First-principles data

When SnMg₂PCl₃ (space group No. 123) is calculated with SevenNet-l3i5 (machine-learned potential), the lowest optical phonon at the zone centre (negative if imaginary) is 50.19 cm⁻¹. When Co₆WTa (space group No. 187) (-1% uniaxial strain along [0001]) is calculated with EAM (force field), the volume is 12 Å³/atom. We ran PET-OMAD-S (machine-learned potential) on In6Al2N7As (space group Cm) and found that its bulk modulus is 122 GPa. When Al₅Ta₃ (space group No. 47) (-2% biaxial strain in the (001) plane) is calculated with PBE, the density of states within about 0.2 eV of the Fermi level is 0.461 states/eV per atom, the energy relative to the unstrained cell is 10.09 meV/atom and the mean in-plane stress, positive in tension is -5.056 GPa.